MnNi$_{10}$ (C2/m) by PBEsol+SOC -> net magnetization 0.82 μB per atom
CGeZr$_2$ MAX phase by DFT (LDA) -> atomic volume 15.9 A^3/atom
S$_4$Se$_2$Sn$_2$Ta (C2/m) by vdW-DF3-opt2 -> density of states within about 0.2 eV of the Fermi energy 0.272 states/eV per atom
Fe$_5$MnPd$_2$ (I4/mmm) by PBEsol+DMFT -> largest long-lived d-shell local moment in the paramagnetic state 3.390 Bohr magnetons, largest instantaneous d-shell moment m$_{inst}$ 3.588 Bohr magnetons
C8H18N2Te4 (C2/m), at 2 GPa by HSE06+D3(BJ) -> average electron effective mass 1.09 m_0
AlCdRh$_4$TiZn (P4mm), +1% [001] uniaxial strain by DFT (r2SCAN) -> density of states within about 0.4 eV of the Fermi energy 0.269 states/eV per atom, total energy per atom referenced to zero strain 0.656 meV atom⁻¹, uniaxial stress (tension positive) 1.668 GPa
Ga4N2PAs (P3m1), P3m1 order with 20% unlike pairs by DFT (r2SCAN) -> atomic volume 16.1 A^3/atom
LaO$_2$TeY (I4mm), under biaxial strain of -1.6% in the (001) plane by hybrid DFT (HSE06) -> a 3.948 angstrom, c-axis length 12.97 angstrom, density 6.364 g cm⁻³, average nearest-neighbor distance 2.504 angstrom, shortest Te–neighbor distance in the first coordination shell 3.462 angstrom, longest Te bond length in the first coordination shell 4.439 angstrom